Relaxed structures from a DFT study of a Si vacancy near the interface of SiO2 on 4H-SiC(1-100)

They can include metastable forms and reference structures, such as a clean host or a free molecule. Learned potentials proposed many of the starting structures, and made any amorphous part.

A periodic cell (C80H4O69Si111, net moment 2 μB), relaxed in HSE06:
264
Lattice="12.3112 0 0 0 10.0772 0 -0.1149 0.7693 25.09" pbc="T T T"
O 8.894 2.039 0.085
Si 7.57 5.062 0.225
Si 4.494 5.29 0.164
C 7.724 7.017 0.248
C 4.601 7.226 0.165
H 3.028 10.055 0.202
Si 1.449 5.313 0.323
C 1.48 7.207 0.257
Si 10.711 5.115 0.379
C 10.727 7.012 0.385
Si 2.999 2.811 1.1
C 5.711 2.85 1.07
C 5.981 4.392 1.056
Si 3.053 7.781 1.149
Si 6.16 7.776 1.08
Si 12.281 2.653 1.188
C 9.124 4.537 1.188
C 12.279 4.535 1.192
C 3.004 4.699 1.179
Si 9.197 7.702 1.236
Si 12.264 7.756 1.201
C 9.186 9.591 1.24
C 12.218 9.636 1.215
C 3.048 9.656 1.225
C 6.176 9.684 1.238
Si 9.125 2.72 1.544
C 4.608 2.202 1.907
Si 4.605 0.252 2.039
C 1.529 2.09 2.035
Si 1.492 0.198 2.055
Si 10.721 0.162 2.139
C 10.766 2.051 2.132
Si 7.692 0.1 2.193
Si 6.105 5.164 2.866
Si 3.045 5.252 2.948
C 3.059 7.139 2.927
C 6.155 7.081 2.853
Si 9.183 5.214 2.95
Si 12.283 5.194 2.963
C 9.224 7.091 2.988
C 12.291 7.093 2.958
Si 7.801 2.679 3.691
Si 1.54 2.703 3.816
Si 4.62 2.721 3.751
C 1.519 4.591 3.845
C 4.586 4.599 3.807
C 7.648 4.579 3.801
C 10.738 4.572 3.836
Si 1.52 7.742 3.832
Si 4.614 7.745 3.78
Si 7.672 7.683 3.84
C 1.509 9.63 3.829
C 4.607 9.646 3.807
Si 10.785 2.681 3.878
Si 10.761 7.716 3.862
C 7.686 9.556 3.921
C 10.752 9.598 3.885
C 6.195 2.066 4.578
Si -0.013 0.173 4.738
Si 3.063 0.178 4.697
Si 6.143 0.175 4.707
C 9.247 2.042 4.737
C 0.016 2.069 4.73
C 3.09 2.074 4.664
Si 9.226 0.152 4.767
Si 1.517 5.217 5.618
Si 4.6 5.22 5.578
Si 7.667 5.193 5.585
Si 10.75 5.208 5.608
C 1.522 7.111 5.612
C 4.611 7.118 5.569
C 7.68 7.081 5.611
C 10.761 7.096 5.627
Si 3.072 2.696 6.446
Si 6.169 2.687 6.396
Si -0.009 2.694 6.493
Si 9.229 2.685 6.492
C -0.027 4.583 6.503
C 3.067 4.586 6.487
C 6.129 4.571 6.452
C 9.217 4.573 6.482
Si -0.018 7.729 6.511
Si 3.071 7.733 6.479
Si 6.146 7.732 6.472
Si 9.219 7.72 6.502
C -0.014 9.616 6.507
C 3.059 9.622 6.475
C 6.144 9.623 6.479
C 9.232 9.606 6.526
C 1.529 2.068 7.347
C 4.625 2.065 7.283
C 7.68 2.063 7.336
Si 4.604 10.248 7.344
C 10.773 2.072 7.397
Si 7.685 10.248 7.369
Si 1.524 10.251 7.374
Si 10.769 10.25 7.404
Si 6.134 5.207 8.22
C 6.154 7.102 8.239
Si -0.037 5.214 8.282
Si 3.066 5.211 8.273
Si 9.22 5.211 8.259
C -0.025 7.105 8.293
C 3.073 7.106 8.264
C 9.223 7.102 8.274
Si 4.617 2.693 9.048
Si 1.509 2.686 9.115
Si 7.675 2.694 9.104
C 1.503 4.576 9.142
C 7.666 4.581 9.085
Si 4.633 7.72 9.134
Si 7.686 7.734 9.147
C 4.609 9.605 9.111
C 7.693 9.62 9.139
Si 10.768 2.7 9.18
C 4.621 4.581 9.153
C 10.739 4.591 9.207
Si 1.526 7.732 9.15
Si 10.742 7.734 9.186
C 1.516 9.618 9.152
C 10.772 9.623 9.179
C 3.077 2.035 9.889
C 6.123 2.057 9.938
C 9.207 2.068 10.005
Si 3.076 10.216 9.998
Si 6.14 10.252 9.98
Si 9.229 10.262 10.038
C 0.005 2.085 10.095
Si -0.008 10.258 10.081
Si 7.657 5.223 10.83
Si 1.493 5.224 10.907
C 1.529 7.115 10.926
C 4.676 7.103 10.92
C 7.69 7.122 10.929
Si 4.659 5.209 10.964
Si 10.726 5.246 11.011
C 10.72 7.139 10.992
Si 3.053 2.689 11.587
Si 6.079 2.666 11.689
C 3.045 4.577 11.726
C 6.149 9.67 11.746
Si 9.219 2.677 11.775
C 6.216 4.538 11.836
C 9.127 4.555 11.771
Si 3.122 7.686 11.764
Si -0.02 7.75 11.803
Si 6.185 7.797 11.82
C 3.088 9.558 11.781
C 9.232 9.687 11.827
Si 0.002 2.742 11.907
C -0.035 4.638 11.915
Si 9.182 7.811 11.867
C -0.007 9.615 11.878
C 1.63 2.042 12.631
C 4.528 2.084 12.572
C 7.614 2.115 12.616
Si 4.604 10.272 12.635
C 10.748 2.08 12.694
Si 1.583 10.214 12.676
Si 7.658 10.328 12.652
Si 10.772 10.286 12.779
O 8.7 4.936 13.122
O 3.289 6.914 13.217
O 12.246 7.089 13.302
Si 2.994 5.325 13.43
O 6.391 7.504 13.449
Si 7.159 4.438 13.498
O 8.974 7.564 13.498
Si 0.088 5.494 13.602
H 10.68 2.472 13.717
O 2.134 2.518 13.91
O 7.322 2.827 13.853
H 4.644 9.825 14.041
Si 3.772 2.773 14.102
O 1.57 5.236 14.174
O 1.741 9.714 14.208
O 7.615 9.73 14.168
O 4.007 4.397 14.303
Si 7.66 8.104 14.321
O 10.826 9.836 14.356
O 6.632 5.113 14.832
O 11.392 5.076 14.791
O 4.195 2.092 15.477
Si 1.765 9.015 15.66
O 2.787 7.751 15.755
O 7.655 7.845 15.916
Si 11.186 9.434 15.887
O 0.238 8.551 15.959
Si 11.331 4.696 16.361
Si 6.103 5.175 16.353
O 5.075 6.426 16.436
O 10.998 3.117 16.474
O 9.955 8.703 16.602
O 2.293 10.119 16.734
O 11.507 0.644 16.787
Si 3.993 7.542 16.832
Si 4.195 2.853 16.906
O 5.477 3.807 16.945
O 2.945 3.857 17.102
O 0.447 4.942 17.122
O 10.126 5.481 17.076
O 4.63 9.041 17.081
O 7.424 5.291 17.223
Si 8.502 8.381 17.229
Si 11.678 2.051 17.48
O 0.914 2.443 17.726
Si 3.599 10.167 17.703
Si 1.52 3.941 17.835
O 4.192 1.584 17.917
Si 8.79 5.56 17.985
O 7.779 9.668 17.956
O 3.286 7.124 18.232
O 8.662 7.165 18.323
O 11.012 2.137 18.94
O 8.863 4.397 19.127
O 3.192 9.625 19.173
O 1.778 4.364 19.369
Si 7.983 10.244 19.494
Si 3.313 8.052 19.562
O 9.543 9.821 19.671
O 7.854 1.83 19.766
O 4.758 7.81 20.228
Si 8.515 3.297 20.296
O 2.026 7.673 20.43
O 11.643 8.215 20.417
O 6.962 9.364 20.449
Si 11.234 2.203 20.542
Si 10.614 9.423 20.806
Si 1.167 4.382 20.862
O 0.151 3.133 21.008
O 0.364 5.786 21.049
O 11.465 0.699 21.102
O 9.859 2.853 21.085
Si 0.583 7.392 21.082
Si 6.059 8.156 21.113
O 6.859 6.758 21.342
O 7.73 4.245 21.397
O 2.391 4.185 21.936
O 9.62 9.02 22.01
Si 7.753 5.684 22.18
O 9.197 6.456 22.357
O 0.654 7.914 22.595
O 5.468 8.571 22.552
Si 9.331 7.902 23.108
O 2.909 9.107 23.189
Si 2.696 4.544 23.483
O 7.308 5.433 23.73
O 4.043 5.459 23.739
Si 1.377 8.842 23.677
Si 4.452 9.074 23.676
O 0.648 10.315 23.694
O 1.412 5.444 23.915
O 4.902 10.651 23.896
O 7.545 1.019 23.954
O 10.379 1.016 23.989
O 7.962 8.203 23.972
H 10.631 5.463 24.058
O 10.615 8.123 24.078
O 2.824 3.293 24.547
Si 11.907 1.067 24.604
Si 8.96 1.245 24.747
Si 6.114 1.272 24.721
O 12.191 2.675 24.796
O 5.92 2.906 25.018

A periodic cell (C80H4O69Si111, charge -1, net moment 1 μB), relaxed in HSE06:
264
Lattice="12.3112 0 0 0 10.0772 0 -0.1149 0.7693 25.09" pbc="T T T"
Si 4.485 5.557 0.111
H 3.005 0.015 0.227
Si 7.54 5.118 0.17
C 7.739 7.043 0.205
C 1.476 7.194 0.222
C 4.604 7.387 0.164
Si 1.456 5.279 0.303
Si 10.714 5.123 0.363
C 10.73 7.012 0.375
Si 5.08 2.873 0.53
C 5.898 4.61 0.924
C 9.098 4.526 1.126
Si 6.173 7.817 1.065
Si 0.014 2.648 1.169
Si 9.175 2.687 1.234
C 12.282 4.531 1.176
C 3.042 5.009 1.163
Si 9.2 7.727 1.204
Si 12.268 7.748 1.185
Si 3.031 7.806 1.15
C 9.193 9.617 1.198
C 12.228 9.618 1.213
C 3.021 9.662 1.236
C 6.18 9.679 1.177
Si 4.592 0.232 2.046
Si 1.485 0.193 2.086
Si 7.671 0.163 2.121
Si 10.719 0.176 2.107
C 4.624 2.057 2.07
C 10.747 2.072 2.078
C 1.38 2.017 2.175
C 7.81 1.986 2.21
Si 6.048 5.174 2.805
C 6.135 7.095 2.841
Si 9.15 5.189 2.912
Si 12.272 5.188 2.95
C 12.279 7.09 2.95
C 3.04 7.158 2.943
Si 3.035 5.252 2.959
C 9.197 7.086 2.957
Si 1.517 2.7 3.849
Si 4.574 2.698 3.763
Si 10.736 2.686 3.844
C 1.501 4.592 3.848
C 4.566 4.59 3.804
C 7.602 4.58 3.778
C 10.709 4.577 3.815
Si 1.501 7.741 3.842
Si 4.599 7.749 3.785
Si 7.646 7.707 3.814
Si 10.738 7.721 3.837
C 4.592 9.63 3.823
Si 7.632 2.695 3.865
C 1.488 9.615 3.858
C 7.657 9.587 3.873
C 10.727 9.611 3.868
Si 3.044 0.179 4.705
Si 6.116 0.181 4.715
Si 9.191 0.17 4.741
Si 12.271 0.181 4.736
C 3.05 2.072 4.72
C 6.102 2.071 4.727
C 12.266 2.077 4.75
C 9.2 2.069 4.752
Si 1.495 5.216 5.619
Si 4.579 5.214 5.575
Si 7.633 5.21 5.57
Si 10.722 5.212 5.591
C 1.499 7.107 5.625
C 4.59 7.111 5.578
C 7.655 7.098 5.597
C 10.736 7.104 5.615
Si 3.039 2.693 6.475
Si 6.114 2.691 6.472
Si 9.203 2.694 6.507
Si 12.26 2.697 6.502
C 3.043 4.586 6.5
C 6.106 4.58 6.47
C 9.186 4.584 6.478
C 12.253 4.588 6.504
Si 3.051 7.733 6.483
Si 6.123 7.734 6.473
Si 9.195 7.731 6.489
Si 12.268 7.733 6.507
C 3.038 9.621 6.491
C 6.123 9.621 6.493
C 9.204 9.619 6.516
C 12.268 9.62 6.513
C 4.579 2.067 7.344
C 1.488 2.071 7.369
C 7.656 2.07 7.37
C 10.739 2.079 7.423
Si 1.497 10.254 7.377
Si 4.581 10.25 7.358
Si 7.662 10.254 7.375
Si 10.74 10.257 7.403
Si 6.112 5.216 8.23
C 6.136 7.108 8.25
Si 3.045 5.215 8.278
Si 9.195 5.22 8.255
Si 12.249 5.218 8.28
C 3.053 7.109 8.277
C 9.201 7.112 8.272
C 12.262 7.111 8.297
Si 1.478 2.689 9.128
Si 4.584 2.697 9.083
Si 7.656 2.7 9.125
C 7.646 4.588 9.098
Si 4.614 7.725 9.142
C 4.588 9.608 9.128
Si 10.742 2.705 9.195
C 1.478 4.581 9.151
C 4.599 4.587 9.17
C 10.715 4.598 9.214
Si 1.504 7.736 9.153
Si 7.666 7.741 9.151
Si 10.72 7.741 9.185
C 1.492 9.622 9.162
C 7.673 9.626 9.152
C 10.747 9.629 9.186
C 3.043 2.039 9.917
C 6.101 2.063 9.963
C 9.186 2.073 10.031
Si 3.052 10.22 10.006
Si 6.121 10.258 9.992
Si 9.209 10.268 10.049
C -0.022 2.091 10.117
Si -0.031 10.263 10.087
Si 7.641 5.229 10.838
Si 1.473 5.229 10.912
C 1.51 7.12 10.935
C 4.66 7.108 10.932
C 7.674 7.129 10.94
Si 4.641 5.215 10.973
Si 10.707 5.252 11.014
C 10.701 7.145 10.997
Si 3.027 2.694 11.607
Si 6.061 2.672 11.707
C 3.026 4.582 11.737
Si 9.201 2.682 11.793
C 9.111 4.561 11.781
Si 3.104 7.691 11.769
Si -0.039 7.755 11.809
Si 6.17 7.802 11.831
C 3.069 9.564 11.791
C 6.132 9.676 11.762
C 9.216 9.693 11.843
Si -0.019 2.746 11.924
C 6.2 4.545 11.851
C -0.054 4.643 11.925
Si 9.167 7.816 11.873
C -0.025 9.62 11.889
C 4.508 2.09 12.587
C 7.596 2.122 12.636
Si 4.585 10.277 12.644
C 1.609 2.048 12.656
C 10.729 2.086 12.716
Si 1.566 10.219 12.684
Si 7.642 10.333 12.666
Si 10.758 10.291 12.793
O 8.688 4.941 13.135
O 3.274 6.922 13.225
O 12.225 7.093 13.311
Si 2.981 5.332 13.435
Si 7.147 4.446 13.507
O 6.383 7.51 13.464
O 8.967 7.569 13.507
Si 0.077 5.499 13.608
H 10.662 2.475 13.74
O 2.118 2.52 13.938
O 7.306 2.837 13.874
Si 3.756 2.781 14.115
H 4.623 9.83 14.051
O 1.559 5.245 14.182
O 1.736 9.716 14.216
O 7.605 9.733 14.184
O 3.993 4.405 14.313
Si 7.656 8.108 14.331
O 10.832 9.846 14.374
O 6.632 5.127 14.843
O 11.402 5.074 14.813
O 4.198 2.103 15.487
Si 1.78 9.014 15.664
O 2.809 7.755 15.754
O 7.667 7.846 15.928
Si 11.203 9.437 15.9
O 0.254 8.551 15.972
Si 11.364 4.694 16.383
Si 6.128 5.176 16.371
O 11.034 3.115 16.498
O 5.098 6.426 16.466
O 9.975 8.694 16.609
O 2.312 10.117 16.736
O 11.525 0.64 16.813
Si 4.009 7.544 16.838
Si 4.22 2.86 16.915
O 5.512 3.8 16.954
O 2.988 3.885 17.117
O 10.161 5.487 17.091
O 4.647 9.044 17.086
O 0.478 4.941 17.15
O 7.459 5.279 17.228
Si 8.523 8.374 17.238
Si 11.735 2.051 17.493
O 0.979 2.437 17.69
Si 3.615 10.17 17.708
O 4.209 1.587 17.921
Si 1.562 3.941 17.853
Si 8.823 5.552 17.997
O 7.812 9.663 17.969
O 3.285 7.131 18.228
O 8.684 7.156 18.33
O 11.123 2.165 18.971
O 8.916 4.379 19.124
O 3.205 9.628 19.176
O 1.83 4.33 19.392
Si 8.046 10.229 19.509
Si 3.351 8.054 19.562
O 9.614 9.814 19.647
O 7.933 1.815 19.78
O 4.825 7.825 20.16
Si 8.593 3.282 20.307
O 11.712 8.199 20.383
O 2.088 7.66 20.454
O 7.026 9.353 20.465
Si 11.335 2.207 20.578
Si 10.684 9.408 20.786
Si 1.276 4.374 20.914
O 11.537 0.682 21.09
O 9.948 2.861 21.091
O 0.266 3.112 21.077
O 0.437 5.764 21.06
Si 0.634 7.374 21.084
Si 6.108 8.127 21.092
O 6.914 6.725 21.26
O 7.788 4.222 21.388
O 2.551 4.256 21.943
O 9.68 8.991 21.97
Si 7.794 5.675 22.147
O 9.234 6.446 22.326
O 5.489 8.464 22.53
O 0.662 7.894 22.593
Si 9.368 7.892 23.084
O 2.93 9.06 23.112
Si 2.951 4.7 23.47
O 4.005 5.954 23.612
Si 4.465 9.056 23.618
O 7.305 5.453 23.677
Si 1.414 8.828 23.659
O 0.748 10.322 23.684
O 4.966 10.606 23.739
O 7.655 0.892 23.884
O 10.495 0.87 23.925
O 7.993 8.209 23.92
O 1.498 5.238 23.983
H 10.654 5.478 24.041
O 10.642 8.098 24.06
O 3.68 3.654 24.488
Si 11.982 1.037 24.6
Si 6.192 1.158 24.589
Si 9.07 1.193 24.638
O 6.02 2.754 24.729
O -0.057 2.646 24.783
O 9.082 2.813 24.829

A periodic cell (C80H4O69Si111, charge -1, net moment 3 μB), relaxed in HSE06:
264
Lattice="12.3112 0 0 0 10.0772 0 -0.1149 0.7693 25.09" pbc="T T T"
Si 7.624 5.15 0.189
Si 4.514 5.304 0.168
C 7.775 7.071 0.195
C 1.492 7.18 0.248
C 4.599 7.216 0.16
H 3.057 10.023 0.19
Si 1.48 5.291 0.318
Si 10.747 5.134 0.367
C 10.75 7.023 0.377
Si 3.053 2.783 1.094
C 9.15 4.531 1.14
C 6.061 4.83 1.081
Si 3.062 7.763 1.136
Si 6.17 7.778 1.06
Si -0.005 2.64 1.167
Si 9.205 2.688 1.224
C 12.303 4.529 1.181
C 3.035 4.677 1.18
Si 9.221 7.748 1.202
Si 12.285 7.755 1.19
C 3.046 9.619 1.212
C 9.202 9.63 1.195
C 12.237 9.631 1.211
C 6.171 9.652 1.193
Si 1.51 0.195 2.044
Si 4.611 0.196 2.023
C 1.538 2.087 2.03
Si 7.669 0.154 2.103
Si 10.722 0.181 2.103
C 4.409 2.033 2.086
C 10.768 2.076 2.084
C 7.844 1.982 2.203
Si 3.053 5.244 2.944
Si 6.108 5.227 2.897
Si 9.178 5.202 2.92
C 3.06 7.132 2.927
C 6.154 7.128 2.883
Si 12.287 5.193 2.951
C 9.21 7.098 2.958
C 12.29 7.095 2.952
Si 1.526 2.7 3.81
Si 4.589 2.711 3.795
Si 10.748 2.695 3.838
C 1.517 4.591 3.844
C 4.587 4.599 3.818
C 7.645 4.59 3.816
C 10.73 4.584 3.822
Si 1.52 7.744 3.824
Si 7.668 7.729 3.825
Si 10.749 7.727 3.838
Si 4.61 7.753 3.791
C 1.506 9.632 3.829
C 4.597 9.633 3.822
Si 7.657 2.706 3.857
C 7.677 9.604 3.874
C 10.74 9.616 3.865
Si 3.056 0.184 4.697
Si 6.128 0.177 4.707
Si 9.206 0.177 4.739
Si 12.286 0.181 4.721
C -0.02 2.078 4.715
C 3.05 2.08 4.713
C 6.117 2.073 4.703
C 9.217 2.075 4.747
Si 1.509 5.221 5.613
Si 4.589 5.223 5.585
Si 7.662 5.219 5.591
Si 10.739 5.219 5.595
C 1.514 7.116 5.613
C 4.599 7.117 5.584
C 7.672 7.107 5.605
C 10.749 7.11 5.616
Si -0.03 2.701 6.481
Si 3.044 2.701 6.471
Si 6.125 2.697 6.46
Si 9.218 2.701 6.502
C 3.053 4.592 6.501
C 6.121 4.586 6.471
C 9.208 4.59 6.49
C 12.271 4.592 6.499
Si -0.029 7.738 6.5
Si 3.061 7.739 6.482
Si 6.136 7.74 6.474
Si 9.21 7.738 6.492
C -0.028 9.626 6.501
C 3.047 9.627 6.485
C 6.134 9.627 6.489
C 9.218 9.626 6.514
C 4.589 2.073 7.331
C 1.498 2.075 7.362
C 7.667 2.075 7.359
C 10.758 2.083 7.406
Si 1.509 10.258 7.372
Si 4.59 10.255 7.351
Si 7.674 10.258 7.369
Si 10.755 10.262 7.395
Si 6.123 5.22 8.231
C 6.145 7.112 8.249
Si 3.054 5.219 8.279
Si 9.211 5.225 8.261
Si 12.262 5.222 8.277
C -0.037 7.115 8.29
C 3.062 7.114 8.274
C 9.213 7.117 8.273
Si 1.487 2.693 9.123
Si 4.594 2.701 9.075
Si 7.665 2.704 9.117
C 1.488 4.584 9.149
C 7.657 4.591 9.096
Si 1.514 7.739 9.15
Si 4.623 7.728 9.139
Si 7.676 7.745 9.148
C 4.597 9.612 9.122
C 7.683 9.63 9.146
Si 10.756 2.709 9.185
C 4.608 4.59 9.168
C 10.729 4.602 9.213
Si 10.732 7.745 9.182
C 1.502 9.626 9.156
C 10.76 9.634 9.178
C 3.053 2.042 9.909
C 6.11 2.066 9.954
C 9.198 2.077 10.019
Si 3.061 10.223 10.002
Si 6.13 10.261 9.986
Si 9.219 10.271 10.041
C -0.012 2.094 10.11
Si -0.021 10.267 10.082
Si 7.649 5.231 10.837
Si 1.48 5.232 10.91
C 1.518 7.122 10.93
C 4.667 7.11 10.929
C 7.681 7.131 10.935
Si 4.648 5.217 10.972
Si 10.716 5.254 11.014
C 10.711 7.148 10.993
Si 3.035 2.696 11.6
Si 6.069 2.673 11.7
C 3.032 4.584 11.735
Si 9.21 2.684 11.785
C 6.207 4.546 11.847
C 9.119 4.562 11.779
Si 3.11 7.692 11.767
Si -0.03 7.758 11.804
Si 6.177 7.803 11.825
C 3.076 9.565 11.788
C 6.139 9.677 11.754
C 9.223 9.694 11.833
Si -0.012 2.748 11.918
C -0.047 4.645 11.923
Si 9.174 7.818 11.868
C -0.017 9.622 11.882
C 1.616 2.049 12.648
C 4.515 2.091 12.58
C 7.604 2.121 12.627
Si 4.593 10.278 12.639
C 10.736 2.085 12.709
Si 1.572 10.22 12.681
Si 7.65 10.332 12.659
Si 10.763 10.29 12.785
O 8.693 4.94 13.133
O 3.278 6.92 13.221
O 12.236 7.098 13.306
Si 2.983 5.331 13.435
Si 7.152 4.443 13.505
O 6.386 7.509 13.456
O 8.97 7.569 13.501
Si 0.079 5.503 13.605
H 10.668 2.474 13.733
O 2.123 2.521 13.929
O 7.315 2.833 13.865
H 4.632 9.831 14.046
Si 3.762 2.778 14.11
O 1.56 5.244 14.181
O 1.733 9.718 14.214
O 7.611 9.731 14.176
O 3.995 4.402 14.311
Si 7.658 8.106 14.326
O 10.823 9.833 14.361
O 6.626 5.116 14.839
O 11.389 5.088 14.801
O 4.2 2.092 15.478
O 2.796 7.749 15.744
Si 1.768 9.008 15.66
O 7.66 7.838 15.92
Si 11.189 9.422 15.888
O 0.242 8.539 15.958
Si 11.342 4.686 16.366
Si 6.11 5.169 16.365
O 5.082 6.42 16.45
O 11.023 3.103 16.453
O 9.962 8.686 16.603
O 2.294 10.106 16.741
O 11.516 0.63 16.79
Si 3.994 7.537 16.83
Si 4.202 2.846 16.91
O 5.487 3.797 16.952
O 2.958 3.858 17.096
O 0.457 4.931 17.128
O 10.136 5.456 17.092
O 4.633 9.035 17.078
O 7.437 5.274 17.225
Si 8.51 8.362 17.237
Si 11.699 2.043 17.47
O 0.938 2.43 17.704
Si 3.601 10.156 17.71
Si 1.535 3.93 17.837
O 4.191 1.576 17.917
Si 8.799 5.534 18.001
O 7.787 9.643 17.967
O 3.269 7.12 18.217
O 8.674 7.142 18.325
O 11.041 2.15 18.928
O 8.872 4.364 19.131
O 3.2 9.608 19.178
O 1.806 4.34 19.369
Si 8.014 10.212 19.51
Si 3.346 8.032 19.56
O 9.585 9.802 19.639
O 7.883 1.796 19.776
O 4.823 7.791 20.143
Si 8.543 3.263 20.313
O 11.709 8.195 20.349
Si 11.275 2.185 20.533
O 2.086 7.635 20.455
O 7.006 9.326 20.468
Si 10.674 9.394 20.76
Si 1.205 4.364 20.872
O 11.527 0.67 21.049
O 0.188 3.115 21.004
O 0.395 5.767 21.035
O 9.896 2.816 21.082
Si 0.62 7.372 21.073
Si 6.1 8.089 21.09
O 6.921 6.697 21.255
O 7.771 4.206 21.412
O 2.43 4.175 21.937
O 9.694 8.973 21.957
Si 7.789 5.66 22.171
O 9.233 6.435 22.339
O 5.465 8.377 22.53
O 0.635 7.911 22.576
Si 9.378 7.889 23.081
O 2.933 8.992 23.132
Si 2.739 4.526 23.494
Si 4.476 8.983 23.642
O 7.321 5.471 23.712
Si 1.411 8.802 23.663
O 0.743 10.299 23.699
O 4.072 5.451 23.75
O 4.965 10.515 23.791
O 7.61 0.928 23.915
O 10.471 0.852 23.918
O 1.446 5.434 23.903
O 8.01 8.241 23.915
H 10.68 5.487 24.046
O 10.653 8.095 24.06
O 2.817 3.274 24.548
Si 11.958 1.028 24.584
Si 9.036 1.206 24.622
Si 6.117 1.276 24.622
O -0.104 2.643 24.78
O 5.842 2.794 24.842
O 9.122 2.826 24.822
